Formula & Symmetry & System & Method & Remark & Result \\
\hline
Al$_{4}$Cu$_{2}$Ir$_{2}$Ru & C2, No. 5 & Mn substituting for Ru, 1 in every 4 substituted & HSE06 & - & density of states N(E) averaged over approximately E$_{F}$ ± 0.4 eV 0.402 states/eV per atom; spin polarization near the Fermi level -4.92 %; M$_{tot}$ per cell 4.919 Bohr magnetons; max. atomic spin moment m$_{s}$ 3.619 Bohr magnetons \\
Ni$_{12}$Pt$_{2}$FeMn & P4/mmm, No. 123 & neutral Ni monovacancy (next to 2 Fe, 8 Ni and 2 Pt), simulation box of 32 atoms & r2SCAN & - & density of states N(E) averaged over approximately E$_{F}$ ± 0.4 eV 0.928 states/eV per atom; M$_{tot}$ per cell 31.86 Bohr magnetons; max. atomic spin moment m$_{s}$ 3.668 Bohr magnetons \\
Al$_{4}$Ag$_{3}$MgSr$_{2}$ & P$\bar{4}$m2, No. 115 & neutral Al monovacancy (site 3 of 3), simulation box of 30 atoms & HSE06 & - & density of states N(E) averaged over approximately E$_{F}$ ± 0.4 eV 0.432 states/eV per atom \\
In$_{2}$Pd$_{3}$La & P6$_{3}$/mmc, No. 194 & neutral La self-interstitial, simulation box of 36 atoms & vdW-DF-C09 & - & density of states N(E) averaged over approximately E$_{F}$ ± 0.4 eV 0.513 states/eV per atom \\
B2 VRu & Pm-3m & Cr substituting for V, 12.5% Cr & r2SCAN & - & density of states N(E) averaged over approximately E$_{F}$ ± 0.4 eV 0.969 states/eV per atom; spin polarization near the Fermi level 58.39 %; M$_{tot}$ per cell 7.929 Bohr magnetons; max. atomic spin moment m$_{s}$ 3.071 Bohr magnetons \\
Ni6ZnAl8 & R-3 & neutral O interstitial, 60-atom cell & rVV10+U & doubtful & density of states N(E) averaged over approximately E$_{F}$ ± 0.4 eV 0.317 states/eV per atom \\
NiMoNb$_{4}$ & P4/mmm, No. 123 & - & HSEsol & - & density of states N(E) averaged over approximately E$_{F}$ ± 0.4 eV 0.745 states/eV per atom \\
Ni$_{7}$Fe & P4/mmm, No. 123 & neutral antisite Ni on the Fe sublattice, simulation box of 32 atoms & PBEsol & - & density of states N(E) averaged over approximately E$_{F}$ ± 0.4 eV 1.301 states/eV per atom; spin polarization near the Fermi level -59.14 %; M$_{tot}$ per cell 26.07 Bohr magnetons; max. atomic spin moment m$_{s}$ 2.791 Bohr magnetons \\
Pb$_{2}$AsI & R3m, No. 160 & - & r2SCAN & - & density of states N(E) averaged over approximately E$_{F}$ ± 0.4 eV 0.080 states/eV per atom \\
Pd$_{9}$TiMg$_{2}$ & P4/mmm, No. 123 & neutral antisite Ti on the Pd sublattice (site 1 of 4), simulation box of 48 atoms & PBEsol & - & density of states N(E) averaged over approximately E$_{F}$ ± 0.4 eV 0.749 states/eV per atom \\
Sc$_{4}$PAsBi$_{2}$ & P2/m, No. 10 & neutral Sc monovacancy (next to 1 As, 3 Bi and 2 P), simulation box of 32 atoms & PBEsol & - & density of states N(E) averaged over approximately E$_{F}$ ± 0.4 eV 0.410 states/eV per atom \\
BiZr$_{6}$Sb & Pm$\bar{3}$, No. 200 & neutral Bi self-interstitial, simulation box of 32 atoms & MVS & - & density of states N(E) averaged over approximately E$_{F}$ ± 0.4 eV 0.976 states/eV per atom \\